Crystal  Space group  System  Functional  Magnetization M [μB/atom]
tetragonal MoCs<sub>2</sub>Br<sub>5</sub>I  I4mm  -2.25% (001) biaxial strain  DFT-PBEsol  0.22
orthorhombic AgNi<sub>3</sub>  Pmm2  -  DFT-PBEsol  0.40
tetragonal CoFeCaSiGe  P4mm  -  DFT-PBEsol  0.18
Ni3Sn-type InNi<sub>3</sub>  -  +4.5% (0001) biaxial strain  AM05  0.09